Simulation summary

Formula, Symmetry, Functional, Density of states at the Fermi energy including spin-orbit interaction [per eV per atom]
CuNiI4, C2, r2SCAN+U+rVV10, 0.77